Al adatom on a freestanding SnO monolayer was studied in r2SCAN+rVV10 (remark: the same atoms are lower as another defect; depends on the cell's size; not checked against measurements), where its binding energy of the free neutral atom to the sheet (positive if bound) equals 2.39 eV.

Within HSE06, substrate-free 1L 2H-WS2 containing an intralayer Ru interstitial (remark: the same atoms are lower as another defect; not checked against measurements) is found to have a binding energy of the free neutral atom to the sheet (positive if bound) of -0.34 eV.

an adatom of Sn on free-standing monolayer InSe was studied in r2SCAN+rVV10 (remark: not checked against measurements), where its binding energy of the free neutral atom to the sheet (positive if bound) equals 1.24 eV.

Within r2SCAN+rVV10, an adatom of H on free-standing monolayer WSe2 (2H) under 2% biaxial compression (remark: the same atoms are lower as another defect; not checked against measurements) is found to have a binding energy of the free neutral atom to the sheet (positive if bound) of 0.35 eV.

Br adsorbed on free-standing single-layer 2H-MoSe2 was studied in rev-vdW-DF2 (remark: not checked against measurements), where its binding energy of the free neutral atom to the sheet (positive if bound) equals 0.96 eV.

one Ni adatom on the S-terminated face of free-standing Janus MoSSe monolayer (2H phase) was studied in rev-vdW-DF2 (remark: not checked against measurements), where its binding energy of the free neutral atom to the sheet (positive if bound) equals 3.50 eV.